Q: What does r2SCAN give for Sc3Co2Ge3 (Cmcm)?
A: The largest atomic moment is 1.08 μB, the magnetisation is 0.00 T, the size of the spin polarisation at Fermi level is 0.00 % and the lead of parallel spins over the best other order is -7 meV per magnetic atom.

Q: What does r²SCAN+rVV10 give for InSnSb (Imm2)?
A: The volume is 27.2 Å³ per atom.

Q: What does r2SCAN give for the (411) face of Zr5AlSn2 (I4/mcm)?
A: The work function is 3.79 eV.

Task: estimate the Boltzmann equation in r²SCAN+rVV10 result for Na10SrSn12 (I-43m).
Answer: mean width of the phonons, as a share of their frequency, at 300 K by the Boltzmann equation in r2SCAN 4.85 %